DFT results

At the DFT (LDA) level, wurtzite AlN with Ca on 16.7% of the cation sites and Hf on 16.7% of the cation sites ((0001) film at -2% biaxial strain, one quasi-random Al32Ca8Hf8N48 cell) (remark: the same calculation in r2SCAN+rVV10 missed its lab check) shows a kt2 (electromechanical coupling) of 7.3 %.
According to scalar-relativistic MP2, a pair of neutral Be and Zn atoms in vacuum (head-on impact, CM-frame energies, lowest electronic state obtained) (remark: not checked against measurements) has a minimum internuclear distance at a collision energy of 3000 eV of 0.1814 Å.
At the DFT (r2SCAN) level, amorphous SiO₂ with one OH group to six Si, containing one interstitial In atom (charge +1 e, most stable site in each amorphous cell, cell-averaged) (remark: the glass is a bond-switching model) shows a net atomic charge of In from Bader analysis of 0.91 e and a net spin magnetization of 0 μB.
According to DD-PBE0 on HSE06 geometries, interstitial Al in wurtzite AlN in P63mc (charge +2, spin 1/2, about C3v symmetry, nucleus: N with 4 Al at 1.87 to 1.89 Å, 5.7 Å from the atom with the most spin, mean of 3 alike) (remark: this charge is never the stable one; rough, as it's sensitive to the k-mesh) has an isotropic ¹⁴N hfcc of 4.02 MHz and a ¹⁴N dipolar HFCC A_dip (A∥ = A_iso + 2A_dip) of 0.27 MHz.